Relaxed structures from a DFT study of Ga on Hf's site near the interface of amorphous HfO2 on amorphous In3GaZn2O8

They can include metastable forms and reference structures, such as a clean host or a free molecule. Learned potentials proposed many of the starting structures, and made any amorphous part.

A periodic cell (Ga11Hf39In30O160Zn20, charge +1), relaxed in HSE06:
260
Lattice="11 0 0 0 11 0 0 0 26.6804" pbc="T T T"
O 3.952 0.252 0.161
O 2.509 0.385 0.159
O 4.383 5.865 0.334
In 1.72 9.309 0.304
Zn 6.01 1.5 0.547
Ga 0.82 4.092 0.696
O 3.493 8.353 0.693
O 10.43 5.418 0.867
In 9.691 1.808 0.998
O 0.355 7.824 1.143
O 6.423 10.487 1.086
O 7.016 5.235 1.417
Zn 6.79 7.223 1.399
O 8.739 7.471 1.63
In 9.839 9.301 1.846
O 0.544 2.642 1.902
O 1.904 5.1 1.902
Zn 5.605 3.897 1.996
In 4.769 9.591 1.983
O 0.783 10.236 2.003
In 3.658 6.554 2.105
In 1.883 1.052 2.264
O 9.169 0.208 2.395
In 8.846 5.249 2.359
Ga 0.724 6.462 2.398
O 6.423 2.164 2.457
O 3.518 2.245 2.63
Zn 7.232 0.308 2.711
O 5.37 7.67 2.735
O 9.152 3.176 2.772
O 3.158 10.438 3.026
O 2.11 7.365 3.24
O 4.644 5.034 3.312
Zn 3.014 3.906 3.363
O 10.473 5.942 3.619
O 5.73 10.614 3.743
In 1.611 9.244 3.791
Zn 4.332 0.98 3.864
Zn 7.654 2.567 3.917
In 10.961 3.423 4.023
O 10.314 9.068 3.955
O 0.643 1.302 4.274
O 7.913 5.609 4.261
In 9.937 0.101 4.529
In 5.766 6.495 4.601
In 9.218 7.364 4.689
O 1.789 4.064 4.794
O 7.257 8.054 4.847
O 8.006 0.685 4.858
O 3.451 1.247 5.543
In 6.588 9.83 5.465
O 7.035 3.09 5.674
O 9.775 3.682 5.666
O 3.819 6.87 5.668
O 1.861 9.232 5.821
Ga 8.064 4.649 5.888
In 1.521 1.119 6.278
In 2.58 5.263 6.291
O 6.294 5.496 6.347
O 10.665 0.012 6.513
O 4.744 9.64 6.49
O 9.874 7.89 6.565
Ga 3.363 8.398 6.592
In 7.623 1.422 6.894
Zn 5.487 3.563 6.91
Ga 4.23 0.363 6.968
Zn 0.292 9.132 6.994
O 7.517 10.361 7.222
O 5.572 1.529 7.394
O 3.815 4.229 7.525
O 8.781 5.287 7.486
O 0.984 5.498 7.521
In 10.553 3.949 7.69
O 0.831 2.233 7.926
O 2.701 0.264 7.954
Ga 9.126 7.021 7.963
O 9.059 2.275 8.057
Zn 6.348 6.034 8.171
O 2.822 8.047 8.314
In 10.275 0.545 8.572
O 7.511 7.551 8.733
O 6.324 4.052 8.809
O 0.452 9.733 8.868
Zn 1.444 6.691 9.024
In 7.029 9.663 9.111
O 10.384 6.995 9.307
Zn 5.434 1.314 9.426
Zn 2.118 1.9 9.372
In 2.583 9.755 9.55
In 4.301 4.436 9.577
O 5.024 10.381 9.579
O 7.295 1.228 9.748
In 8.009 3.327 9.755
O 10.018 4.204 9.798
O 5.263 6.386 9.829
O 9.029 10.019 9.757
O 3.981 2.424 9.891
O 2.651 5.631 10.267
Ga 10.48 8.774 10.278
O 10.423 1.176 10.518
O 1.299 8.014 10.727
O 2.305 0.419 10.759
Ga 9.781 5.875 10.792
In 6.994 7.031 10.984
In 3.772 7.164 11.118
O 1.648 2.942 11.191
O 7.992 5.241 11.163
O 6.632 9.045 11.172
In 8.528 0.565 11.271
O 9.145 7.634 11.34
O 3.561 9.123 11.536
Ga 5.153 10.109 11.54
In 10.61 3.005 11.581
O 8.516 2.685 11.777
Zn 0.746 0.356 11.856
In 3.556 1.892 11.927
O 4.045 4.044 12.102
In 2.029 4.76 12.119
O 10.784 9.665 12.101
O 5.419 0.862 12.228
O 10.866 5.207 12.173
O 5.392 6.728 12.539
In 1.306 8.297 12.798
Zn 8.047 4.191 12.907
O 8.055 10.678 13.037
In 9.107 8.773 13.094
O 10.823 1.495 13.16
O 2.585 6.575 13.186
Ga 4.975 5.075 13.264
O 2.619 0.988 13.571
O 5.195 9.836 13.666
O 6.393 4.082 13.801
O 10.687 7.468 13.872
O 1.235 3.915 13.955
Zn 5.864 8.03 13.967
O 7.72 7.729 14.115
Hf 6.36 0.394 14.204
Zn 3.372 10.345 14.328
O 9.189 4.59 14.424
Hf 10.971 5.559 14.376
Zn 9.789 0.724 14.7
Hf 1.193 2.016 14.681
O 2.222 8.752 14.667
O 4.321 5.282 15.003
O 5.221 1.915 15.095
Hf 3.135 6.971 15.337
O 8.077 0.441 15.394
O 0.491 10.943 15.403
Zn 8.296 6.697 15.572
O 10.448 2.438 15.661
O 4.891 7.958 15.666
Hf 5.826 3.886 15.768
O 1.492 5.891 15.827
O 2.474 2.367 16.221
O 5.86 10.743 16.174
O 10.015 5.937 16.262
O 3.122 10.704 16.288
O 7.487 2.798 16.393
Hf 9.257 3.853 16.437
O 6.965 5.429 16.393
Hf 1.379 9.72 16.663
Hf 4.345 1.198 16.827
O 7.65 7.919 17.072
Hf 5.82 8.915 17.184
Hf 7.794 0.912 17.312
O 4.663 3.393 17.344
O 2.493 7.804 17.274
O 10.805 8.28 17.39
O 0.156 4.111 17.602
Hf 0.659 6.409 17.64
O 9.476 10.671 17.678
Hf 2.035 3.313 17.897
O 9.271 2.075 18.223
O 8.648 4.643 18.23
O 5.946 1.259 18.308
Hf 9.048 8.795 18.345
Hf 7.086 6.005 18.352
O 5.313 7.362 18.416
O 4.501 9.869 18.519
O 7.225 10.013 18.509
O 1.3 10.655 18.477
O 3.367 1.879 18.661
O 2.203 5.174 18.725
O 0.916 2.128 19.12
Hf 10.502 0.559 19.212
O 5.991 4.793 19.344
Hf 5.238 2.98 19.425
Hf 10.076 3.672 19.417
Hf 3.643 8.116 19.374
O 10.713 5.882 19.515
O 8.358 7.174 19.499
O 1.533 7.716 19.767
O 10.021 9.46 20.026
Hf 5.907 10.684 20.004
Hf 2.512 0.659 20.062
O 6.846 2.443 20.476
Hf 1.553 5.774 20.638
O 4.535 1.054 20.677
O 9.845 1.932 20.674
O 8.765 4.507 20.744
O 3.644 6.553 20.7
O 2.753 9.705 20.745
O 5.122 8.998 20.871
O 0.654 0.177 20.993
O 0.509 3.985 21.03
Hf 9.337 6.354 21.126
O 4.316 3.67 21.171
Hf 0.742 9.069 21.19
O 7.375 10.668 21.328
O 2.325 1.886 21.715
Hf 7.497 3.498 21.938
O 0.137 6.986 21.895
Hf 0.328 2.132 22.043
O 8.058 7.626 22.076
Hf 4.381 5.438 22.261
O 6.415 5.2 22.371
Hf 4.176 2.098 22.626
O 2.262 5.61 22.565
Hf 3.968 9.102 22.555
Hf 8.253 9.537 22.586
O 2.003 8.56 22.838
O 10.261 9.405 22.829
O 4.431 10.998 22.99
O 8.867 5.41 23.09
O 6.246 2.341 23.222
O 8.984 2.613 23.188
O 4.867 7.346 23.252
O 0.521 0.715 23.712
O 4.059 3.97 23.704
Hf 7.216 6.618 23.732
O 0.514 3.263 23.782
Hf 1.379 6.88 23.819
O 7.182 8.739 24.154
O 8.588 10.895 24.254
O 3.193 1.613 24.504
Hf 9.811 4.205 24.457
Hf 7.625 1.761 24.576
Hf 10.521 10.272 24.7
O 3.858 9.254 24.777
Ga 4.25 0.084 24.916
O 10.924 5.946 24.906
O 5.74 5.789 24.98
O 2.858 6.353 25.041
O 6.084 0.401 25.212
Hf 1.262 1.926 25.213
O 8.059 3.601 25.31
O 0.565 8.541 25.289
O 8.344 6.43 25.471
Hf 4.518 7.468 25.566
Hf 3.948 4.384 25.666
Hf 7.291 9.869 25.948
O 0.094 0.506 26.232
O 10.612 3.105 26.159
O 2.198 3.568 26.219
Zn 6.904 4.807 26.236
Hf 9.992 7.115 26.346
O 9.252 9.247 26.323
O 8.049 1.171 26.546
O 6.181 8.248 26.518
O 5.338 3.285 26.654

A periodic cell (Ga11Hf39In30O160Zn20, net moment 1 μB), relaxed in HSE06:
260
Lattice="11 0 0 0 11 0 0 0 26.6804" pbc="T T T"
O 5.218 3.44 0.056
O 4.356 5.98 0.326
In 1.671 9.329 0.259
O 5.088 0.025 0.542
Ga 0.844 4.075 0.705
O 3.458 8.411 0.659
O 10.499 5.396 0.892
In 9.643 1.845 0.959
Zn 5.005 1.849 1.12
O 0.407 7.808 1.083
O 7.054 5.398 1.41
Zn 6.902 7.465 1.437
O 7.419 9.711 1.464
O 8.868 7.392 1.573
In 9.582 9.431 1.787
O 0.597 2.628 1.911
O 1.955 5.094 1.894
O 0.666 10.235 1.924
In 1.868 0.966 2.002
In 4.8 9.564 1.994
Zn 5.804 4.127 2.101
In 3.647 6.602 2.113
Zn 7.197 0.442 2.318
Ga 0.719 6.462 2.348
In 8.885 5.284 2.357
O 9.226 0.441 2.475
O 3.538 2.162 2.471
O 6.433 2.296 2.482
O 9.162 3.228 2.777
O 5.361 7.687 2.765
O 3.077 10.429 2.976
Zn 3.036 3.872 3.245
O 2.085 7.379 3.24
O 4.631 5.062 3.34
O 10.501 5.983 3.63
O 5.74 10.732 3.569
In 1.484 9.257 3.707
Zn 4.194 0.877 3.883
Zn 7.692 2.495 3.947
O 10.224 9.126 3.893
In 10.994 3.393 3.998
O 0.645 1.306 4.308
O 7.92 5.649 4.262
In 9.91 0.155 4.517
In 5.771 6.55 4.622
O 1.851 4.034 4.725
In 9.221 7.403 4.662
O 7.973 0.696 4.929
O 7.255 8.104 4.85
In 6.605 9.935 5.323
O 3.441 1.327 5.543
O 3.814 6.899 5.649
O 7.067 3.108 5.697
O 9.812 3.697 5.654
O 1.818 9.283 5.752
Ga 8.096 4.663 5.865
In 2.591 5.261 6.219
In 1.501 1.101 6.262
O 6.308 5.521 6.344
O 4.715 9.706 6.332
O 10.624 0.018 6.526
Ga 3.333 8.455 6.507
O 9.885 7.893 6.553
Ga 4.236 0.397 6.934
In 7.613 1.423 6.939
Zn 5.503 3.596 6.877
Zn 0.286 9.154 6.976
O 7.424 10.358 7.202
O 5.555 1.566 7.402
O 3.828 4.26 7.493
O 8.796 5.286 7.483
O 1.015 5.489 7.492
In 10.568 3.953 7.676
O 2.712 0.266 7.93
O 0.834 2.226 7.93
Ga 9.143 7.02 7.949
O 9.065 2.292 8.072
Zn 6.355 6.048 8.164
O 2.81 8.089 8.244
In 10.285 0.56 8.573
O 7.532 7.542 8.743
O 6.326 4.075 8.813
O 0.458 9.744 8.865
Zn 1.471 6.702 8.979
In 7.024 9.649 9.086
O 10.406 6.999 9.296
Zn 5.421 1.317 9.416
Zn 2.125 1.901 9.363
In 4.297 4.452 9.539
In 2.598 9.759 9.531
O 5.016 10.382 9.576
O 7.284 1.248 9.738
In 8.014 3.346 9.749
O 9.024 10.025 9.742
O 10.031 4.213 9.8
O 5.261 6.407 9.826
O 3.977 2.442 9.891
O 2.654 5.636 10.257
Ga 10.492 8.781 10.262
O 10.417 1.174 10.528
O 1.325 8.023 10.714
O 2.311 0.42 10.752
Ga 9.796 5.881 10.785
In 6.999 7.034 10.978
In 3.772 7.162 11.133
O 1.643 2.94 11.194
O 8.003 5.25 11.17
O 6.637 9.05 11.162
In 8.512 0.566 11.257
O 9.159 7.641 11.329
O 3.574 9.126 11.545
Ga 5.159 10.115 11.534
In 10.606 3.005 11.586
O 8.513 2.689 11.775
Zn 0.75 0.363 11.854
In 3.555 1.899 11.927
O 4.037 4.044 12.12
In 2.028 4.76 12.113
O 10.795 9.665 12.091
O 5.418 0.864 12.23
O 10.871 5.21 12.176
O 5.402 6.723 12.545
In 1.315 8.302 12.79
Zn 8.044 4.193 12.91
O 8.055 10.683 13.032
In 9.114 8.778 13.085
O 10.835 1.499 13.171
O 2.59 6.575 13.178
Ga 4.974 5.072 13.277
O 2.625 0.999 13.579
O 5.207 9.845 13.688
O 6.389 4.068 13.807
O 10.694 7.469 13.866
O 1.239 3.917 13.965
Zn 5.871 8.033 13.966
O 7.729 7.73 14.106
Hf 6.362 0.403 14.217
Zn 3.377 10.357 14.341
O 9.191 4.588 14.426
Hf 10.973 5.56 14.38
Zn 9.795 0.726 14.709
Hf 1.201 2.019 14.699
O 2.233 8.757 14.657
O 4.32 5.283 15.014
O 5.209 1.909 15.115
Hf 3.131 6.979 15.342
O 8.08 0.442 15.396
O 0.499 10.945 15.41
Zn 8.297 6.694 15.566
O 10.449 2.437 15.671
O 4.893 7.96 15.661
Hf 5.822 3.88 15.78
O 1.487 5.899 15.829
O 5.877 10.765 16.208
O 2.464 2.355 16.265
O 10.014 5.933 16.265
O 3.132 10.709 16.301
O 7.485 2.792 16.401
Hf 9.257 3.851 16.448
O 6.964 5.428 16.387
Hf 1.383 9.731 16.685
Hf 4.354 1.201 16.874
O 7.647 7.913 17.066
Hf 5.813 8.911 17.188
Hf 7.782 0.905 17.325
O 2.491 7.812 17.268
O 4.675 3.371 17.357
O 10.805 8.281 17.384
O 0.149 4.1 17.619
Hf 0.656 6.408 17.653
O 9.464 10.68 17.681
Hf 2.026 3.303 17.939
O 8.638 4.646 18.229
O 9.252 2.073 18.252
Hf 7.093 6.017 18.345
Hf 9.05 8.798 18.34
O 5.953 1.259 18.371
O 5.31 7.366 18.415
O 4.497 9.863 18.518
O 7.216 9.993 18.512
O 1.289 10.668 18.485
O 3.388 1.888 18.733
O 2.193 5.177 18.726
O 0.912 2.118 19.147
Hf 10.483 0.561 19.241
O 5.967 4.823 19.323
Hf 10.056 3.672 19.447
Hf 3.632 8.111 19.391
Hf 5.261 3.016 19.475
O 10.696 5.88 19.517
O 8.353 7.188 19.503
O 1.517 7.712 19.76
O 10.033 9.475 19.993
Hf 5.898 10.632 20.02
Hf 2.484 0.667 20.11
O 6.824 2.497 20.558
O 9.846 1.941 20.709
O 8.728 4.515 20.736
Hf 1.534 5.776 20.652
O 3.624 6.539 20.69
O 2.724 9.703 20.743
O 4.516 0.979 20.757
O 5.08 8.958 20.878
O 0.638 0.178 21.016
O 0.5 3.988 21.04
Hf 9.309 6.352 21.141
O 4.298 3.685 21.199
Hf 0.711 9.069 21.195
O 7.368 10.625 21.314
O 2.325 1.898 21.758
O 0.111 6.99 21.89
Hf 7.505 3.545 22.039
Hf 0.335 2.139 22.094
O 8.056 7.615 22.106
Hf 4.359 5.469 22.282
O 6.386 5.248 22.397
O 2.238 5.628 22.569
Hf 3.913 9.106 22.581
O 4.525 0.065 22.726
Hf 4.189 2.167 22.726
Hf 8.199 9.538 22.653
O 1.97 8.568 22.835
O 10.212 9.408 22.797
O 8.836 5.347 23.095
O 6.208 2.445 23.285
O 8.925 2.616 23.274
O 4.751 7.385 23.267
O 0.59 0.672 23.727
O 4.013 4.03 23.739
O 0.48 3.23 23.822
Hf 7.251 6.619 23.793
Hf 1.325 6.884 23.834
O 7.212 8.684 24.23
O 8.576 10.926 24.231
O 3.323 1.56 24.542
Hf 9.772 4.166 24.532
Hf 7.526 1.712 24.676
O 3.904 9.432 24.723
Hf 10.476 10.255 24.691
O 10.903 5.921 24.901
O 6.051 0.292 24.952
O 5.716 5.864 24.991
O 2.809 6.4 25.06
O 0.567 8.53 25.228
Hf 1.275 1.819 25.27
Ga 4.173 0.136 25.505
O 8.041 3.536 25.465
O 8.364 6.327 25.493
Hf 4.488 7.557 25.559
Hf 3.872 4.505 25.692
Hf 7.232 9.958 26.062
O 10.907 0.539 26.203
O 10.624 3.09 26.192
O 2.202 3.522 26.22
O 9.26 9.179 26.193
Zn 6.887 4.859 26.254
Hf 10.008 7.145 26.363
O 2.423 0.34 26.576
O 7.977 0.991 26.602
O 6.052 8.343 26.553

A periodic cell (Ga11Hf39In30O160Zn20, charge -1), relaxed in HSE06:
260
Lattice="11 0 0 0 11 0 0 0 26.6804" pbc="T T T"
O 5.241 3.402 0.063
In 1.726 9.307 0.234
O 4.345 5.912 0.344
O 5.088 10.975 0.482
Ga 0.827 4.085 0.724
O 3.463 8.342 0.736
In 9.641 1.845 0.948
O 10.487 5.402 0.902
Zn 5.008 1.787 1.076
O 0.435 7.792 1.079
O 7.054 5.383 1.415
Zn 6.911 7.449 1.444
O 7.406 9.704 1.48
O 8.877 7.396 1.59
In 9.592 9.437 1.776
In 1.875 0.952 1.945
O 0.591 2.618 1.917
O 1.936 5.084 1.931
O 0.673 10.217 1.908
In 4.816 9.548 1.976
Zn 5.771 4.104 2.051
In 3.642 6.582 2.129
Zn 7.198 0.44 2.313
O 3.538 2.148 2.444
In 8.883 5.278 2.359
Ga 0.717 6.468 2.365
O 9.228 0.439 2.473
O 6.414 2.273 2.478
O 9.155 3.223 2.783
O 5.371 7.666 2.777
O 3.083 10.425 2.953
Zn 3.032 3.847 3.241
O 4.631 5.034 3.342
O 2.08 7.362 3.281
O 10.494 5.978 3.641
O 5.734 10.719 3.567
In 1.492 9.258 3.687
Zn 4.187 0.871 3.859
Zn 7.674 2.493 3.933
O 10.226 9.125 3.891
In 10.993 3.378 3.994
O 0.631 1.303 4.32
O 7.915 5.644 4.264
In 9.905 0.149 4.512
In 5.776 6.531 4.613
O 1.853 4.007 4.733
In 9.221 7.405 4.652
O 7.966 0.688 4.923
O 7.257 8.091 4.873
In 6.599 9.926 5.314
O 3.44 1.316 5.528
O 7.065 3.102 5.69
O 9.812 3.695 5.654
O 3.816 6.888 5.652
O 1.819 9.292 5.741
Ga 8.097 4.655 5.86
In 2.588 5.253 6.21
In 1.497 1.095 6.255
O 6.302 5.508 6.344
O 4.713 9.697 6.332
O 10.613 0.01 6.526
O 9.888 7.887 6.548
Ga 3.328 8.449 6.493
Ga 4.233 0.392 6.92
In 7.608 1.415 6.926
Zn 5.5 3.591 6.868
Zn 0.287 9.151 6.965
O 7.417 10.353 7.197
O 5.551 1.56 7.397
O 3.822 4.248 7.487
O 8.789 5.282 7.481
O 1.013 5.481 7.488
In 10.564 3.947 7.671
O 2.712 0.265 7.923
O 0.827 2.219 7.925
Ga 9.134 7.018 7.938
O 9.054 2.284 8.067
Zn 6.353 6.04 8.162
O 2.801 8.085 8.23
In 10.277 0.553 8.567
O 7.524 7.538 8.736
O 6.321 4.066 8.81
O 0.455 9.739 8.858
Zn 1.467 6.698 8.97
In 7.017 9.644 9.081
O 10.395 6.992 9.288
Zn 5.415 1.306 9.409
Zn 2.12 1.893 9.355
In 4.293 4.444 9.531
In 2.6 9.751 9.521
O 5.011 10.375 9.575
O 7.278 1.236 9.743
In 8.008 3.332 9.746
O 9.018 10.018 9.735
O 10.021 4.202 9.793
O 5.257 6.399 9.827
O 3.973 2.434 9.886
O 2.651 5.625 10.242
Ga 10.484 8.774 10.25
O 10.406 1.17 10.521
O 2.304 0.411 10.743
O 1.316 8.013 10.695
Ga 9.783 5.872 10.772
In 6.99 7.029 10.981
In 3.766 7.145 11.14
O 1.634 2.928 11.178
O 7.993 5.24 11.165
O 6.638 9.049 11.158
In 8.508 0.555 11.261
O 9.146 7.631 11.322
O 3.569 9.115 11.524
Ga 5.155 10.104 11.54
In 10.598 2.997 11.589
Zn 0.743 0.354 11.843
O 8.504 2.682 11.773
In 3.552 1.89 11.92
O 4.035 4.037 12.114
In 2.022 4.746 12.097
O 10.783 9.656 12.071
O 5.412 0.858 12.229
O 10.863 5.204 12.156
O 5.4 6.723 12.55
In 1.309 8.295 12.767
Zn 8.031 4.184 12.91
O 8.06 10.676 13.042
O 2.586 6.561 13.142
In 9.109 8.766 13.079
O 10.817 1.479 13.16
Ga 4.962 5.07 13.279
O 2.618 0.988 13.565
O 5.203 9.833 13.671
O 6.384 4.082 13.817
O 10.691 7.462 13.844
O 1.215 3.893 13.931
Zn 5.861 8.024 13.993
O 7.723 7.726 14.112
Hf 6.353 0.398 14.227
Zn 3.373 10.352 14.336
O 9.194 4.559 14.415
Hf 10.962 5.547 14.356
O 2.242 8.754 14.603
Zn 9.785 0.706 14.714
Hf 1.186 2.001 14.689
O 4.309 5.29 15.01
O 5.217 1.918 15.112
Hf 3.109 6.991 15.33
O 8.066 0.457 15.407
O 0.49 10.926 15.398
Zn 8.288 6.721 15.596
O 10.445 2.422 15.669
O 4.878 7.959 15.686
Hf 5.815 3.9 15.796
O 1.479 5.865 15.788
O 2.462 2.363 16.225
O 10.008 5.942 16.236
O 5.848 10.747 16.184
O 3.119 10.702 16.294
O 7.484 2.817 16.407
Hf 9.266 3.853 16.447
O 6.944 5.456 16.4
Hf 1.373 9.727 16.708
Hf 4.34 1.204 16.857
O 7.644 7.941 17.082
O 2.404 7.811 17.182
Hf 5.805 8.923 17.211
Hf 7.792 0.933 17.338
O 4.638 3.396 17.35
O 10.776 8.287 17.4
O 0.156 4.122 17.593
Hf 0.65 6.411 17.617
O 9.471 10.703 17.695
Hf 2.046 3.327 17.904
O 9.263 2.105 18.242
O 8.661 4.678 18.219
O 5.951 1.278 18.328
Hf 7.098 6.022 18.368
Hf 9.042 8.824 18.372
O 5.323 7.393 18.459
O 4.502 9.888 18.542
O 7.215 10.031 18.524
O 1.293 10.686 18.486
O 3.363 1.882 18.673
O 2.195 5.197 18.705
O 0.919 2.162 19.129
Hf 10.506 0.59 19.241
O 5.986 4.805 19.316
Hf 10.083 3.704 19.444
Hf 5.245 2.994 19.486
O 10.723 5.916 19.507
O 8.358 7.203 19.52
Hf 3.706 8.156 19.523
O 1.589 7.759 19.802
O 10.046 9.502 20.011
Hf 5.89 10.699 20.038
Hf 2.518 0.708 20.123
O 6.862 2.487 20.516
Hf 1.562 5.805 20.642
O 4.547 1.087 20.685
O 9.862 1.972 20.701
O 8.745 4.536 20.733
O 3.668 6.514 20.702
O 2.744 9.763 20.786
O 5.083 9.01 20.927
O 0.652 0.215 21.015
O 0.509 4.019 21.041
O 4.342 3.694 21.214
Hf 9.325 6.372 21.16
Hf 0.739 9.106 21.219
O 7.348 10.653 21.348
O 2.333 1.941 21.754
O 0.131 7.011 21.888
Hf 7.506 3.541 22.009
Hf 0.345 2.167 22.099
O 8.062 7.636 22.11
Hf 4.382 5.46 22.318
O 6.412 5.253 22.393
O 2.25 5.646 22.563
Hf 4.202 2.091 22.732
Hf 3.918 9.201 22.675
Hf 8.215 9.556 22.66
O 10.229 9.428 22.803
O 1.971 8.595 22.863
O 4.319 0.055 22.987
O 8.851 5.381 23.097
O 6.231 2.421 23.263
O 8.938 2.639 23.254
O 4.815 7.41 23.317
O 0.616 0.688 23.737
O 4.025 4.016 23.733
O 0.486 3.252 23.828
Hf 7.237 6.64 23.796
Hf 1.345 6.892 23.838
O 7.253 8.705 24.244
O 8.613 10.95 24.225
Hf 9.774 4.186 24.526
O 3.332 1.682 24.647
Hf 7.547 1.71 24.665
Hf 10.496 10.272 24.701
O 6.095 0.279 24.941
O 10.912 5.936 24.904
O 3.806 9.332 24.88
O 5.729 5.819 24.998
O 2.815 6.357 25.06
O 0.565 8.53 25.238
Ga 4.197 0.119 25.349
Hf 1.282 1.842 25.287
O 8.054 3.533 25.458
O 8.369 6.334 25.496
Hf 4.487 7.496 25.595
Hf 3.879 4.439 25.684
Hf 7.221 9.955 26.078
O 10.886 0.567 26.209
O 10.618 3.113 26.197
O 9.266 9.191 26.211
O 2.184 3.541 26.257
Zn 6.912 4.856 26.254
Hf 10.018 7.153 26.365
O 2.399 0.329 26.565
O 7.972 0.993 26.609
O 6.071 8.306 26.552
